compound	space group	functional	atomic volume [Å³/atom]
Sr₂Ag₄Zn₃In	P-4m2	r2SCAN	22.5